Computed values

r2SCAN+rVV10 gives the reaction In(NMe2)* + F* + HNMe2(g) → In(NMe2)2* + HF(g) at a top In atom (originally bonded to 3 O and 3 F) on bixbyite-structure In2O3(111) fluorinated to 3.4 F per nm² (lateral cell area of 1.78 nm²) (remark: not checked against measurements; a state may be metastable) an energy of reaction for ligand uptake of 1.18 eV.
r²SCAN gives the Ge_Si–H_i pair in beta-trisilicon tetranitride (charge +1, atom: Si with 4 N at 1.70 to 1.81 Å, 2.2 Å from the defect) a ground-state Bader charge of Si of 3.10 e and a change in Si Bader charge relative to the perfect crystal of -0.01 e.
GGA-PBEsol predicts that monoclinic calcium palladium silicide (CaPdSi) (P21/c, monoclinic) (r2SCAN-relaxed structure, b < a < c) has a Fermi velocity averaged over the Fermi surface of 4.37 ×10⁵ m/s.
ωB97M-V/SMD//B3LYP-D4 predicts that the reaction In(OH)2(H2O)-PH2 + CH3COOH (aq, In-P cleavage, InP cluster model) (3 additional explicit H₂O, etchant at 1 mol L⁻¹, path starting with binding of the new group at the metal center) (remark: this method missed its lab check; the change with temperature is unreliable; the metal has fewer neighbors than in many solids, so may react far more easily than its film; the metal may hold too few waters; ωB97M-V's barriers on metals are below measured ones) has a Δ‡G at 80 °C (greatest increase from the reactants or any preceding local minimum) of 102.2 kJ mol⁻¹ and a log10 of the pseudo-first-order Eyring rate constant per bond in s⁻¹ at 80 °C and 1 mol/L etchant of -2.3.
transition-state theory on r2SCAN-D4//PBE0-D3(BJ) predicts that the gas-phase reaction SbEt3 + H2O → SbEt2(OH) + C2H6 (remark: not checked against measurements; the barrier from the reactants' complex may be much higher) has a log10(k′/s⁻¹), with k′ the pseudo-first-order rate constant at 100 Pa co-reactant and 200 °C of -15.3, a log10(k′/s⁻¹), with k′ the pseudo-first-order rate constant at 100 Pa co-reactant and 300 °C of -12.2 and a log10(k′/s⁻¹), with k′ the pseudo-first-order rate constant at 100 Pa co-reactant and 400 °C of -9.9.
ωB97M-V//ωB97X-D3(BJ) gives the gas-phase dissociation WPhCl5 → WCl5 + Ph (remark: not checked against measurements) a 0 K bond dissociation energy of 1.26 eV.
r2SCAN+rVV10//rev-vdW-DF2 gives the surface reaction AlH2Cl_ads → AlHCl_ads + H_ads on single-crystal W(110) (remark: the same calculation in rev-vdW-DF2 missed its lab check) a reaction barrier measured from the adsorbed reactant of 0.01 eV and a transition-state energy referenced to the vapor-phase reactant of -3.85 eV.
ωB97M-V//r2SCAN+rVV10 gives the reaction SiCl4 → SiCl3* + Cl* on non-crystalline Al2O3 with 7.2 surface OH groups per square nanometer (lateral cell area: 1.11 nm²) (remark: r2SCAN+rVV10 missed its lab check on barriers; a higher saddle may lie on the way; includes a surface proton's move; one patch of a glass that a learned potential made; other bonds change too; the slab has a lower form) an E_a from the adsorbed state of 0.13 eV.